PBEsol ΔSCF on r2SCAN+rVV10 geometries run on clean α-Al2O3(0001) slab, surface Al atom (bonded to 3 O, and to Cl of the adsorbate; 0.5 Å above the adsorbate-free surface's top heavy atom) beside reacted WOCl4 (split into Cl2OW (on Al and O) and 2 × Cl (on Al)), coverage 0.73 × 10¹⁴ cm⁻² (remark: its lab check passed, but had no case like this; other products may be lower) finished: Al 2p3/2 BE shift from the substrate signal = -0.57 eV
HSE06 ΔSCF on r2SCAN+rVV10 geometries run on bare (10-10) face of AlN, surface Al atom (bonded to 3 N, and to B of the adsorbate; level with the adsorbate-free surface's top heavy atom) beside reacted B2H6 (rearranged), coverage 1.08 × 10¹⁴ cm⁻² (remark: its lab check passed, but had no case like this; other products may be lower) finished: Al 2p3/2 BE shift from the substrate signal = 1.46 eV